SiH3⁺ + SiF2 + 2e⁻ fragmentation channel of gas-phase Si(SiH3)F2 under electron impact; PBE0-D3(BJ)//ωB97X-D3(BJ) (remark: not checked against measurements); Eth (thermochemical, 0 K) 9.59 eV
hydrogenated amorphous silicon carbide (SiC:H) with 42% H (modelled as Si40C44H60), reaction Si-Si + NH3 → Si-NH2 + H-Si of one molecule with one Si-Si bond, at one 2.47 Å bond picked for a low transition state, with the attacked Si bonded to 3 C and 1 Si, and the leaving Si to 3 C and 1 Si at angles of 101°, 110° and 119° to the bond, in the product; r2SCAN+rVV10 (remark: the glass is a bond-switching model); Bader charge on the attacked Si atom 2.83 e; Bader charge q(Si) of the leaving atom 2.70 e; Bader charge q of the N from the incoming molecule -1.61 e; net atomic charge of the transferred H from Bader analysis -0.69 e
bare Mo(110) slab, reaction H2 → H* + H*, lateral cell area: 1.12 nm²; optB88-vdW//r2SCAN+rVV10 (remark: r2SCAN+rVV10 missed its lab check on barriers); energy barrier with respect to the adsorbed state 0.08 eV; apparent activation energy relative to the separated reactants -0.27 eV
non-crystalline Si3N4 with 4.3 surface NH2 and 4.3 surface NH per square nanometer, methoxo(methyl)bis(methylcyclopentadienyl)hafnium adsorbed on a full inhibitor layer of acetic acid (bound by AcOH + NH2* → C2H3O2* + NH3; 4.3 per nm²), less one molecule per cell,, cell footprint 1.16 nm², gas pressure set to 10 Pa; transition-state theory on HSE06-D3(BJ)//r2SCAN+rVV10 (remark: not checked against measurements; one patch of a glass that a learned potential made; the slab has a lower form; with estimated vibrations); log10 of the equilibrium site occupancy (fraction of sites) by the intact molecule at 250 °C, neglecting reactions -5.1
slab model of the orthorhombic Pca21 Hf0.5Zr0.5O2 (111) surface (free-standing, 5 cation layers), polar c axis, alternating Hf/Zr planes, (1×2) surface cell, 1 O²⁻ added to the positive face and as many removed from the negative face per 91 Å²; r2SCAN+rVV10 (remark: not checked against measurements); ⟨d_bond⟩ in cation layer 1 from the P+ face 2.104 Å; ⟨d_bond⟩ in cation layer 2 from the P+ face 2.137 Å; ⟨d_bond⟩ in cation layer 3 from the P+ face 2.138 Å; ⟨d_bond⟩ in cation layer 4 from the P+ face 2.138 Å; ⟨d_bond⟩ in cation layer 5 from the P+ face 2.112 Å
F⁻ formation from gas-phase RuH2F⁻ by neutral loss of RuH2; ωB97M-V//ωB97X-D3(BJ) (remark: not checked against measurements); fragmentation energy at 0 K 2.93 eV
bare W(110) slab, tetrakis(dimethylamido)molybdenum adsorbed on a full inhibitor layer of butanethiol (bound by BuSH → C4H9* + S* + ½ H2; 2.7 per nm²), less one molecule per cell,, lateral cell area: 1.48 nm²; optB88-vdW//r2SCAN+rVV10 (remark: not checked against measurements; it binds more strongly between the inhibitors; its electronic state is in doubt); molecular adsorption energy (negative if bound) -1.39 eV
monoclinic HfO2 [P21/c, no. 14], Os_{Hf} center, M_tot = 1 μ_B at q = -1, M_tot = 0 μ_B at q = -2; HSE06 + one-dimensional multiphonon theory (remark: the carrier changes its orbital on the way; such values missed their lab check badly, and real capture can be far faster); direct multiphonon-emission cross section for conduction-band electron capture at 300 K, q = -1 8.4e-17 cm²; direct multiphonon-emission cross section for conduction-band electron capture at 150 K, q = -1 2.2e-17 cm²; direct multiphonon-emission cross section for conduction-band electron capture at 450 K, q = -1 1.4e-16 cm²; direct multiphonon rate coefficient for electron capture at T = 300 K into the defect with initial charge q = -1 7.9e-10 cm³/s; Ea of the electron capture cross section around 300 K, defect initially in charge state -1 0.04 eV
polar orthorhombic (Pca21) Hf0.5Zr0.5O2 with Ba on 3.12% of the cation sites and compensating vacancies on 1.56% of the O sites, (001) film with εxx = εyy = 0% in the film plane, one quasirandom Zr16Hf15BaO63 supercell, monodomain, index 1 for the long axis, index 3 for the polarization direction relative to fluorite; DFT (LDA) (remark: not checked against measurements); C44 88 GPa; C55 90 GPa; C66 122 GPa
LiCu2Ge [Fm-3m], r2SCAN structure; HSE06 + Boltzmann transport with a constant mean free path (remark: the same calculation in r2SCAN missed its lab check); normal Hall coefficient at 295 K (low field, negative for n-type conduction) 1.63 ×10⁻¹⁰ m³/C
an adlayer of OH on Si-terminated PtSi(011) (axes b < a < c), 1.58 nm² cell; rev-vdW-DF2 (remark: not checked against measurements; the surface itself rearranges; at best metastable in rev-vdW-DF2; may be far too high, as forms that rebuild the surface were set aside); mean formation energy per adsorbate at 12.7 per nm², against H2O(g) and H2(g) -0.83 eV
an isolated pair of neutral Be and Ga atoms, lowest electronic state found, relative to the separate atoms; scalar-relativistic r2SCAN (remark: not checked against measurements); interatomic potential energy U(r) at r = 1.4 Å 5.114 eV; interatomic potential energy U(r) at r = 1.5 Å 3.133 eV; interatomic potential energy U(r) at r = 1.6 Å 1.774 eV; interatomic potential energy U(r) at r = 1.8 Å 0.319 eV; interatomic potential energy U(r) at r = 2 Å -0.510 eV; interatomic potential energy U(r) at r = 2.2 Å -0.863 eV
first intermediate formed when water, aided by H3PO4, cleaves the Si-N bond of the silicon nitride model cluster Si(NH2)3-NHSi(NH2)3 in aqueous solution, 3 further explicit waters, etchant at 1 mol/L, associative path; at this point: adduct; B3LYP-D4/C-PCM; r(Si–N_leaving) 1.757 Å; new Si–O bond length 1.891 Å; angle θ between the newly formed bond and the bond to the leaving group (LG) 93 °
a-SiO2 terminated by OH at an areal density of 4.1 nm⁻², band of the C-H stretch of CH bonded to two C and Hf (5 modes per cell) at the reacting site after the step O-H* + O-Hf(C5H5)(NMe2)2* → (O)2Hf(C5H5)(NMe2)* + HNMe2 (earlier: HfCp(NMe2)3 binds at O-H and loses NMe2 as HNMe2), lateral cell size 1.5 nm²; r2SCAN+rVV10 (remark: not checked against measurements; one small patch, and a learned potential made the glass; the product may have lower forms); out-of-plane IR intensity per cell 4.0 km/mol
amorphous InGaZnO4, O atom (bonded to 1 In, 1 Ga and 2 Zn; 3.25 Å from the defect) at an O vacancy (charge +2; the missing O was bonded to 1 In and 2 Zn; nearest metals In at 2.2 Å, Zn at 2.4 Å, Zn at 2.5 Å, Ga at 2.7 Å and Ga at 2.8 Å); DFT (r2SCAN) (remark: such values missed their lab check; a learned potential made the glass); ¹⁷O quadrupole coupling constant (C_Q) -1.65 MHz; EFG asymmetry parameter η 0.81
amorphous Si36N22C28H54 (SiCN:H, [H] = 39 at.%), one HCl molecule; r2SCAN+rVV10 (remark: not checked against measurements; the glass is a bond-switching model; for the intact gas, which may also react with the glass; in some cells what the saddle joins is unconfirmed, or the top is approximate, as no saddle converged, or the gas reacts beyond the saddle, or one of the path's saddles is unconfirmed, so the barrier may be too low); activation energy for permeation, from the gas phase to the top of the easiest path through the glass (median of 5 cells) 0.66 eV; gas permeation activation barrier with zero-point vibrational energy (free gas to the highest point on the easiest path through the amorphous matrix, median for 5 cells) 0.72 eV; median Ea for diffusion (highest transition state on the easiest route through the glass vs. the most stable site, n = 5 cells) 1.04 eV; median ZPE-corrected diffusion barrier over 5 cells, from the most stable site to the highest point of the easiest path through the amorphous network 1.03 eV
H-covered Ge(100)-(2×1) at 1 ML (one H per dimer atom), reaction Ge-H* + BCl3 → Ge-BCl2* + HCl (ligand exchange on a hydrogen-ended surface), 1.28 nm² slab cell; RPBE//r2SCAN+rVV10 (remark: not checked against measurements); activation energy with respect to the adsorbed reactant 1.28 eV; TS energy vs. separated reactants 1.77 eV; reverse barrier height with respect to the products in their adsorbed state 0.88 eV; effective energy barrier including the desorption step (largest climb from any state to any later state) 1.77 eV
Ta [Im-3m, no. 229], Y_{Ta} center; RPBE + defect scattering theory; Δρ0/c in the dilute limit 4.06 μΩ cm per at.%
rock salt AlN with Zn on 8.33% of the cation sites and Ta on 4.17% of the cation sites, stress-free, one quasi-random Al42Zn4Ta2N48 cell; r2SCAN+rVV10 (remark: not checked against measurements); unit-cell dimension a 4.086 Å
bare Ru(0001) slab, reaction Hf(MeCp)2Me(OMe) → Hf(MeCp)2(OMe)* + Me* (Hf(MeCp)2Me(OMe) = methoxo(methyl)bis(methylcyclopentadienyl)hafnium) at a full inhibitor layer of bis(dimethylamino)dimethylsilane (bound by SiMe2(NMe2)2 → SiC6H17N2* + ½ H2; 1.9 per nm²), cell footprint 1.57 nm², gas pressure set to 10 Pa; transition-state theory on optB88-vdW//r2SCAN+rVV10 (remark: not checked against measurements; an unconfirmed saddle; the inhibitors move aside, over an unknown barrier; with estimated vibrations); log10(k/s⁻¹) from the adsorbed state at 250 °C -5.5
Ta2N [P-31m, no. 162], W_{i} center; optB86b-vdW on r2SCAN geometries (remark: not checked against measurements; a lower, disordered structure isn't counted; it pushes an atom of N off its site); heat of solution of W from bulk tungsten 8.71 eV
gaseous SnCl3(OiPr), name: trichloro(isopropoxo)tin; r2SCAN-D4//ωB97X-D3(BJ) (remark: not checked against measurements); first vertical ionization energy 10.05 eV; vertical electron affinity 0.92 eV; adiabatic electron affinity EA_ad 2.35 eV; vertical electron detachment energy of the anion 3.48 eV
I transfer from adsorbed SiI2N(C(CH3)(NCH(CH3)2))(CH(CH3)2) to the Ni/Si-terminated NiSi(111) surface (forming SiIN(C(CH3)(NCH(CH3)2))(CH(CH3)2)* and I*); r2SCAN+rVV10//rev-vdW-DF2 (remark: the same calculation in rev-vdW-DF2 missed its lab check; the saddle has no imaginary mode on a rigid slab; close to its periodic image, so may depend on the cell's size); Ea from the adsorbed reactant 0.04 eV
water attack on the SiN_x model cluster Si(NHSiH3)F2-NHSiH3 in the aqueous phase with rupture of the Si–N bond, extra explicit H2O: 3, medium: pure water, mechanism: associative; PBE0-D3(BJ)/SMD//B3LYP-D4 (remark: this method missed its lab check; in ωB97M-V/SMD it lies below a neighboring minimum, so is no barrier from that side); relative free energy of the second transition structure (H transfer) at 25 °C, with the sum of the isolated reactants set to zero 29.3 kJ/mol; TS3 free energy referenced to the free reactants (H transfer, 25 °C) 26.7 kJ/mol
LiF (100) surface, reaction Li* + F* + PMe3(g) → Li vacancy + LiF(PMe3)(g) at a top Li atom (originally bonded to 5 F), lateral cell area of 1.18 nm²; RPBE//r2SCAN+rVV10 (remark: not checked against measurements); overall reaction energy per atom removed 2.57 eV
GaAs [F-43m, no. 216], C on As's site at the coherent twin boundary on (111), ortho-twin, in the -1 charge state; PBEsol on rescaled r2SCAN geometries (VASP) (remark: not checked against measurements; uncertain by about 0.005 eV from the potential step across the fault); dopant segregation energy at the site closest to the fault plane, taken from the side of the polar fault with the lower dopant energy, negative values meaning segregation is favored 0.039 eV; dopant segregation energy at the most favorable site near the fault, taken from the side of the polar fault with the lower dopant energy, negative values meaning segregation is favored 0.002 eV
amorphous Ga2O3, O atom (neighbours Ga at 1.89 Å (which has 5 O), Ga at 2.05 Å (5 O), Ga at 2.07 Å (4 O), Ga at 2.16 Å (5 O); 3.45 Å from the defect) at an O vacancy (charge +2; the missing O was bonded to 3 Ga; nearest metals Ga at 2.4 Å, Ga at 2.5 Å, Ga at 2.6 Å, Ga at 3.5 Å and Ga at 3.5 Å), broadening of 1 eV, energy axis shifted so the ZnO peak matches experiment; LAK with a full core hole on r2SCAN geometries (remark: such values missed their lab check; a learned potential made the glass; includes a lasting rearrangement of the glass); O K-edge XANES onset energy at σ = 0.25 Mb 532.10 eV; centroid energy of the O K-edge absorption spectrum between 528 and 548 eV 538.91 eV; energy of the 1st of 3 peaks in the oxygen K-edge X-ray absorption spectrum 534.1 eV; energy of the 2nd of 3 peaks in the O K-edge XANES 537.1 eV; photon energy at the 3rd of 3 O K-edge absorption maxima 541.0 eV
In-Ga-O in the amorphous phase (In:Ga at. ratio 1:5), H atom (of a hydroxyl; nearest O at 0.978 and 2.04 Å; its O has Ga at 2.07 Å (which has 5 O), In at 2.24 Å (6 O), In at 2.26 Å (6 O)) at interstitial H (charge +1; as a hydroxyl; nearest metals In at 2.4 Å, Ga at 2.5 Å, In at 2.6 Å, Ga at 3.0 Å and Ga at 3.4 Å); HSE06 on r2SCAN geometries (remark: such values missed their lab check, which had only other elements; a learned potential made the glass); ²H quadrupolar coupling constant (C_Q) 0.261 MHz; EFG asymmetry parameter η 0.04
aqueous conversion of [FeF4(H2O)2]⁻ (octahedral, sextet) to [FeF4]⁻ (tetrahedral, sextet), stoichiometry completed with H₂O(l); LC-ωPBE-D3(BJ)/SMD//B3LYP-D4 with no outer waters (remark: not checked against measurements); standard Gibbs free energy change at 25 °C -17.3 kJ/mol
wet-etch reaction in which aqueous HF2⁻ breaks the Si-Si bond of silicon modeled as a SiH2(SiH3)-SiH3 cluster, 3 additional explicit H₂O, etchant at 1 mol L⁻¹, associative reaction path; PBE0-D3(BJ)/SMD//B3LYP-D4 (remark: this method missed its lab check); complexation free energy at 25 °C (reactant complex minus separated reactants) 30.8 kJ/mol; G(TS1) − ΣG(isolated reactants) at 25 °C (Si–F bond formation and 2 H transfers) 72.0 kJ/mol; relative free energy ΔG of the adduct IM1 at 25 °C (separated reactants taken as zero) 66.0 kJ/mol; G(INT2) − G(separated reactants) at 25 °C (bond broken, new group on the center) 112.5 kJ/mol; G(Int3) − G(separated reactants) at 25 °C (Int3: bond cleaved, new group on the centre) 108.5 kJ/mol; Gibbs free energy of the fourth transition state (2 H transfers) relative to the separated reactants at 25 °C 106.1 kJ/mol
polar orthorhombic (Pca21) Hf0.5Zr0.5O2 with La on 6.25% of the cation sites and compensating vacancies on 1.56% of the O sites, (111) film at -3% biaxial strain, one quasi-random Hf15Zr15La2O63 cell, single domain, axis 1 the long one and 3 along the polarization as counted from fluorite; DFT (LDA) (remark: not checked against measurements); effective thin-film piezoelectric coefficient d33,f (substrate-clamped, along the surface normal) -9.33 pm/V
one cobalt atom on an unsupported 1T-phase HfSe2 monolayer with one selenium vacancy on the upper side; r2SCAN+rVV10 (remark: this method missed its lab check); binding energy at the global-minimum site with respect to the free atom, positive if bound 4.19 eV; penetration transition-state energy vs. free atom -2.92 eV; most favorable site energy measured from bulk cobalt 0.71 eV; transition-state energy for passing through the sheet, relative to bulk Co 1.98 eV; energy at the global minimum site vs. adatom on the pristine sheet -0.89 eV; energy at the through-sheet saddle point with respect to an adatom on the defect-free sheet 0.38 eV